We ran r2SCAN on the (100) face of LaPdAuSn2 (space group P4/nmm) (4.6 Å thick layer) and found that its density of states within about 0.2 eV of the Fermi energy is 0.699 states/eV per atom.
When NaCd4As3 (space group R-3m) is calculated with LDA, the density of states within about 0.2 eV of the Fermi energy is 0.043 states/eV per atom.
When the (110) face of Heusler GdCu2In (9.3 Å thick layer) is calculated with HSE06, the density of states within about 0.2 eV of the Fermi energy is 0.453 states/eV per atom, the spin polarisation in the vicinity of the Fermi level is -7.30 % and the maximum atom-resolved spin moment is 7.169 μB.
When a (001)-oriented film of Cu2Al (thickness t ≈ 11 Å) is calculated with r2SCAN, the density of states within about 0.2 eV of the Fermi energy is 0.259 states/eV per atom.
When the (101) face of Mg3Zr4 (space group I4/mmm) (9.1 Å thick layer) is calculated with PBEsol, the density of states within about 0.2 eV of the Fermi energy is 1.109 states/eV per atom.
We ran HSE06 on TiNb2Mo4Al (space group R-3m) and found that its density of states within about 0.2 eV of the Fermi energy is 0.747 states/eV per atom.
We ran PBEsol on the (10-10) face of CaCuSn (space group P-62m) (19.1 Å thick layer) and found that its density of states within about 0.2 eV of the Fermi energy is 0.504 states/eV per atom.
We ran r2SCAN+SOC on the (110) face of VWGeSi3 (space group P4mm) (4.5 Å thick layer) and found that its density of states within about 0.2 eV of the Fermi energy is 0.620 states/eV per atom.
We ran HSE06 on the (100) face of Y2Ag2Sn (space group P4/mbm) (7.6 Å thick layer) (remark: doubtful) and found that its density of states within about 0.2 eV of the Fermi energy is 0.695 states/eV per atom.
We ran rev-vdW-DF2 on the (001) surface of rock-salt ThC (space group Fm-3m) (10.6 Å film) and found that its density of states within about 0.2 eV of the Fermi energy is 0.373 states/eV per atom.
When the (11-20) face of Sc4Ag2ZnGa (space group R-3m) (4.7 Å thick layer) is calculated with r2SCAN+SOC, the density of states within about 0.2 eV of the Fermi energy is 1.047 states/eV per atom.
When the (100) surface of LaRhNiSnSb (space group P4/nmm) (8.8 Å film) is calculated with LDA (remark: doubtful), the density of states within about 0.2 eV of the Fermi energy is 0.587 states/eV per atom.
When a (10-10)-oriented film of La3Pd6Zn2Al (slab thickness of about 10 Å, indexed in the ordered cell, La atoms nearest the surface replaced with Y) is calculated with r2SCAN (remark: doubtful: the cells may differ in a second way, such as a distortion that only some of them made, so their differences needn't come from the stated change), the density of states within about 0.2 eV of the Fermi energy is 0.417 states/eV per atom.
We ran EV93 on the (11-20) face of PtCu2 (space group P-3m1) (8.0 Å thick layer) and found that its density of states within about 0.2 eV of the Fermi energy is 0.595 states/eV per atom.
We ran HSE06 on the (010) face of In2Au2Sn (space group P21/m) (4.7 Å thick layer) and found that its density of states within about 0.2 eV of the Fermi energy is 0.561 states/eV per atom.
When the (110) face of NbGa (space group I41/amd) (7.7 Å thick layer) is calculated with r2SCAN, the density of states within about 0.2 eV of the Fermi energy is 0.513 states/eV per atom.